formula; case; theory; remark; result
In at the Σ13 (31-40)[0001] symmetric tilt grain boundary in hcp Ru; substituting for Ru 2.5 Å from the boundary plane, one solute atom per 0.83 nm²; DFT-r2SCAN; this method missed its lab check; energy of the segregated solute minus that of the solute on a substitutional site in bulk Ru -0.64 eV
Ag at the coincidence interface of Ru(0001) with Si-terminated 3C-SiC(111); one solute atom per 0.76 nm², matched at 4:3 surface cells, rotated by 30°, SiC strained by 1.4% and 1.4%; DFT-r2SCAN; "not checked against measurements; an idealized interface, with no sites tried inside the SiC"; min E_seg vs. substitutional solute in bulk Ru (E_seg < 0: segregation favored) -1.06 eV
Cl at the coincidence interface of Ru(0001) with O-terminated α-quartz SiO2(0001); substituting on the most open Ru site, one solute atom per 0.82 nm², matched at 13:4 surface cells, rotated by 13.9°, SiO2 strained by -0.9% and -0.9%; DFT-r2SCAN; "not checked against measurements; an idealized interface, with no sites tried inside the SiO2; a lower, rearranged form isn't counted; may depend strongly on the coverage"; energy of the segregated solute minus that of the solute on a substitutional site in bulk Ru -3.66 eV
silver at the coincidence-lattice interface of ruthenium (0001) with the nitrogen-terminated (111) face of TiN; Γ = 1/1.01 atoms/nm², 16:13 interface supercell, twisted by 13.9°, TiN lattice strained 0.3% and 0.3%; DFT-PBEsol; "not checked against measurements; an idealized interface, with no sites tried inside the TiN"; min E_seg vs. substitutional solute in bulk Ru (E_seg < 0: segregation favored) -0.73 eV
Fe at the coincidence interface of Ru(0001) with β-Si3N4(0001); one solute atom per 1.58 nm², matched at 25:3 surface cells, rotated by 30°, Si3N4 strained by 2.6% and 2.6%; DFT-PBEsol; "not checked against measurements; an idealized interface, with no sites tried inside the Si3N4"; min E_seg vs. substitutional solute in bulk Ru (E_seg < 0: segregation favored) -0.36 eV
Zn at the coincidence interface of Ru(0001) with N-terminated wurtzite AlN(000-1); substituting on the most open Ru site, one solute atom per 0.76 nm², matched at 4:3 surface cells, rotated by 30°, AlN strained by 0.5% and 0.5%; DFT-r2SCAN; "not checked against measurements; an idealized interface, with no sites tried inside the AlN"; energy of the segregated solute minus that of the solute on a substitutional site in bulk Ru -0.82 eV